Calculated properties

We ran rev-vdW-DF2 on cyclo[CCHCHCHCH] adsorbed on N-terminated ε-TaN(10-11) and found that its net QTAIM charge on the adsorbate is -0.90 e, its ΔΦ upon adsorption (1 adsorbate per 1.12 nm²) is -0.30 eV and its highest adsorbate normal-mode frequency (harmonic approximation) is 3154 cm⁻¹.
We ran r2SCAN+rVV10 on a polar o-phase (Pca21) HfO2 (101) film with 8 layers of metal ions and vacuum on both sides (polar axis c, with 3 × (O replaced by 2 F) on each face per 36 Å² cell) (remark: not checked against measurements; it may have no barrier to the lower form; only metastable) and found that its cation layer 1–2 spacing change vs. bulk (layer 1 at the positive polar face) is -1.6 %, its cation layer 2–3 spacing change vs. bulk (layer 1 at the positive polar face) is 7.4 %, its cation layer 3–4 spacing change vs. bulk (layer 1 at the positive polar face) is -1.3 %, its cation layer 4–5 spacing change vs. bulk (layer 1 at the positive polar face) is 0.3 %, its cation layer 5–6 spacing change vs. bulk (layer 1 at the positive polar face) is 5.8 % and its cation layer 6–7 spacing change vs. bulk (layer 1 at the positive polar face) is 4.7 %.
When N on Si's site next to a vacancy of Si in diamond cubic Si in Fd-3m (in its lowest form at each charge) is calculated with DFT-HSE06, the ΔE^f (q = 0, hydrostatic, ΔV/V0 = -1.5%) is -329 meV, the ΔE^f (q = 0, hydrostatic, ΔV/V0 = +1.5%) is 297 meV, the change in defect formation energy at -2% biaxial strain in the (001) plane, most favorable orientation, charge state 0 is -822 meV, the change in defect formation energy at +2% biaxial strain in the (001) plane, most favorable orientation, charge state 0 is 352 meV, the formation energy at -1% strain under [110] uniaxial stress relative to the unstrained crystal, charge state 0, energetically most favourable orientation is -334 meV and the formation energy at +1% strain under [110] uniaxial stress relative to the unstrained crystal, charge state 0, energetically most favourable orientation is 10 meV.
We ran transition-state theory on r2SCAN+rVV10 on the reaction MoO2Cl2 → MoO2Cl* + Cl* at a full inhibitor layer of butylphosphonic acid (bound by BuPO3H2 → PC4H10O3* + ½ H2; 5.6 per nm²) on TiN(100) (clean surface) (1.78 nm² cell, gas at 10 Pa) (remark: not checked against measurements; from a constrained structure, not a true saddle; its electronic state is in doubt; with estimated vibrations) and found that its base-10 logarithm of the Arrhenius A factor for reaction from the adsorbed precursor state in s⁻¹ at 400 °C is 10.5 and its decadic logarithm of the rate coefficient in s⁻¹ for reaction out of the adsorbed state at 400 °C is -35.6.
When the reaction HCN* → CH* + N* on Si-terminated NiSi2(111) is calculated with rev-vdW-DF2 (remark: not checked against measurements), the reaction energy at infinite separation of the adsorbed species is 0.88 eV.
When Sb incorporated on the Ga sublattice in GaAs (charge +2) is calculated with DFT-HSE06 (remark: from a small supercell, whose images affect the defect strongly), the Sb–As interatomic distance (4 closest As neighbours) is 2.60 Å and the stretching force constant between antimony and each of its 4 nearest arsenic atoms is 6.7 eV/Å².
We ran RPBE//r2SCAN+rVV10 on the reaction Ga(OCH3)2* + F* + CH3OH(g) → Ga(OCH3)3* + HF(g) at a top Ga atom (originally bonded to 3 F and 2 O) on fluorinated β-Ga2O3(010), with 11.6 F per nm² (1.37 nm² cell) (remark: not checked against measurements; a state may be metastable; the surface is metastable, as it has a lower form) and found that its reaction energy of the ligand uptake step is 0.65 eV.
When o-ZrO2 (Pca2₁, polar) with 4.69% of O sites vacant and uncompensated (stress-free, Zr32O61 cell, uniform polarization reversal with the polar and spacer layers swapping roles) is calculated with DFT-r2SCAN (remark: not checked against measurements; an electronic state is unsure), the reaction energy of polarization switching, E_final − E_initial, without dopant rearrangement is 23.3 meV per formula unit.
When C54-TiSi2 (averaged over orientations, single crystal with fully diffuse surfaces, with a the shortest axis and c the longest) is calculated with r2SCAN + a Boltzmann size-effect model (remark: not checked against measurements; its bulk resistivity comes from a calculation that missed its lab check), the 295 K resistivity of a square nanowire, 5 nm × 5 nm cross-section is 35.7 micro-ohm cm, the 295 K resistivity of a square nanowire, 10 nm × 10 nm cross-section is 23.3 micro-ohm cm, the 295 K resistivity of a square nanowire, 20 nm × 20 nm cross-section is 17.0 micro-ohm cm and the 295 K resistivity of a square nanowire, 50 nm × 50 nm cross-section is 13.2 micro-ohm cm.
We ran r2SCAN+rVV10 on a surface O atom (bonded to Al, and to Si of the adsorbate; level with the adsorbate-free surface's top heavy atom) beside the adsorbed product of the step O-H* + SiMe3(NMe2) → O-SiMe3* + HNMe2 on AlN(10-10), with one OH on each top Al and one H on each top N (coverage 1.08 per nm²) (remark: the surface is metastable, as it has a lower form; the product may have lower forms) and found that its length of the O–Al bond is 1.72 Å and its distance from surface O to the bonded Si atom of the adsorbate is 1.64 Å.
When an In atom (neighbours O at 2.06, 2.15, 2.18 and 2.26 Å; H at 1.94 Å; nearest metal Ga at 2.95 Å; 1.94 Å from the defect) at an O vacancy holding two H (charge 0; as two H on metals; the missing O was bonded to 2 In and 1 Zn; nearest metals In at 2.1 Å, In at 2.1 Å, Zn at 2.2 Å, In at 3.2 Å and Zn at 3.2 Å) in amorphous phase of In-Ga-Zn-O with 5:1:3 cation stoichiometry is calculated with DFT-r2SCAN (remark: such values missed their lab check, which had only other elements; a learned potential made the glass), the C_Q(¹¹⁵In) is -200 MHz and the EFG asymmetry parameter η is 0.76.
We ran r2SCAN+rVV10 on Pca2₁ HfO2 with 12.5% Er on cation sites, compensated by vacancies on 3.12% of O sites (stress-free, one quasi-random Hf28Er4O62 cell, lowest unconstrained path found for polarization reversal in 32 formula units) (remark: 4f levels left out) and found that its transition-state cell volume normalised by the number of cation sites is 33.74 Å3 and its computed band gap Eg (at the transition state) is 4.5 eV.
When an N atom (bonded to 2 C and Si, and to Zn of the surface) of intact adsorbed SiMe3(NMe2) on bare a-InGaZnO4 surface (coverage 0.86 per nm²) is calculated with HSE06 ΔSCF on r2SCAN+rVV10 geometries (remark: not checked against measurements; one small patch, and a learned potential made the glass), the N 1s BE shift referenced to N attached to 2 C and one Si in TMSDMA vapor is 1.68 eV.
We ran r2SCAN + transition-state theory with r2SCAN vibrations on a single Ti vacancy at the mixed Si/Ti-terminated TiSi(001) surface (FeB type) (ideal cut, lowest-energy termination) (remark: this method missed its lab check on pure metals' adatoms; may include the magnetism of the slab's underside; uses lower magnetic states in which it wasn't relaxed; this ideal face wouldn't be stable in equilibrium) and found that its log10 of the single-defect diffusivity in the [010] direction in cm² s⁻¹ at 300 °C is -17.5, its log10 [δ_sD_s (cm³/s)] along [010], 100 °C, stoichiometric compound is -44.9, its log10 [δ_sD_s (cm³/s)] along [010], 300 °C, stoichiometric compound is -32.2 and its log10 [δ_sD_s (cm³/s)] along [010], 400 °C, stoichiometric compound is -28.7.
When a substitutional Bi dopant next to a vacancy in Ge (net spin 2 μB at charge -1 and 1 μB at charge -2) is calculated with DD-r2SCAN (remark: the spin is unsure; depends on the cell's size; from an extrapolated curve; such barriers missed their lab check, and real ones can be far lower), the Eb,n (classical, CC diagram, q = -1 before capture) is 0.61 eV.
When Al incorporated on the Si sublattice next to O incorporated on the N sublattice in β-Si3N4 in #176 (charge 0, on the N site with 3 Si at 1.73 Å, atom: N with 2 Si at 1.69 to 1.70 Å and 1 Al at 1.81 Å, 1.8 Å from the defect) is calculated with PBEsol ΔSCF on r2SCAN geometries (remark: such values missed their lab check), the N 1s XPS chemical shift vs. the equivalent site in the defect-free crystal is -0.72 eV and the N 1s XPS chemical shift vs. the mean of all nitrogen sites in the defect-free crystal is -0.63 eV.
We ran optB88-vdW//rev-vdW-DF2 on (CH3)2NNH2* → CH3N(CH2)NH2* + H* on EtCp-precovered Ru(0001) (1.9 EtCp/nm²) (1.59 nm² cell) (remark: the same calculation in rev-vdW-DF2 missed its lab check on clean surfaces' barriers; any barrier to entering the layer is left out) and found that its saddle-point energy with respect to the gaseous reactant is -0.42 eV.
When a free-standing (011) slab of antipolar orthorhombic (Pbca) ZrO2 with 5 cation layers (indexed on a 10.1 × 5.3 × 5.1 Å cell, bare) is calculated with r2SCAN+rVV10 (remark: not checked against measurements), the mean surface M–(μ_2-O) bond distance is 2.02 Å, the ⟨q_Bader⟩ of surface O_2c is -1.28 e, the mean surface M–(μ_3-O) bond distance is 2.14 Å and the ⟨q_Bader⟩ of surface O_3c is -1.32 e.
We ran DFT-HSE06 on the F dopant at the O site of amorphous Ga-Zn-O with cation ratio Ga:Zn = 1:5 (at an O site originally bonded to Zn at 1.89 Å, Zn at 1.94 Å, Zn at 1.96 Å, Zn at 2.19 Å, Fermi level at the conduction band minimum, against ½F2 and ½O2) (remark: a learned potential made the glass; not checked against measurements; one site in one model) and found that its energy of formation for charge state +1 is -0.77 eV.
When the reaction [C2H5O]* + MoO2Cl2 → Cl* + [C2H5O]MoO2Cl at a full inhibitor layer of ethanol (bound by EtOH + OH* → C2H5O* + H2O; 5.4 per nm²) on amorphous Al2O3 with 7.2 OH per nm² (1.11 nm² cell, gas at 10 Pa) is calculated with transition-state theory on optB88-vdW//r2SCAN+rVV10 (remark: not checked against measurements; one patch of a glass that a learned potential made; the separated products may be too high; the slab has a lower form; with estimated vibrations), the log10 of the desorption rate constant of the gaseous product in s⁻¹ at 400 °C is 13.1.
When trimethylamine adsorbed on non-crystalline SiO2 with 4.1 surface OH groups per square nanometer (1.45 nm² cell) is calculated with ωB97M-V//r2SCAN+rVV10 (remark: not checked against measurements; one patch of a glass that a learned potential made; the slab has a lower form), the adsorption energy for molecular (undissociated) adsorption, negative if favourable is -0.93 eV.
We ran detailed balance with unit sticking on rev-vdW-DF2 on C2H2 on Cu(111) (remark: this method missed its lab check on binding energies) and found that its log₁₀ of the desorption rate coefficient in s⁻¹ at 200 °C is 1.5, its log₁₀ of the desorption rate coefficient in s⁻¹ at 300 °C is 4.2 and its log₁₀ of the desorption rate coefficient in s⁻¹ at 400 °C is 6.0.
We ran DFT-HSE06 on monoclinic (P21/c) Hf0.5Zr0.5O2 with La on 6.25% of the cation sites and F on 3.12% of the anion sites (stress-free, one quasi-random Hf15Zr15La2O62F2 cell) (remark: not checked against measurements) and found that its computed band gap Eg (counting any defect levels) is 5.6 eV.
We ran DFT-r2SCAN on silicon atom replacing aluminum at the Σ3 [1-10](112) symmetric tilt grain boundary in IrAl of CsCl type (substituting on the most compressed Al site, one solute atom per 0.88 nm²) (remark: not checked against measurements) and found that its segregation energy relative to a substitutional site in bulk IrAl (negative = favorable segregation) is -0.33 eV.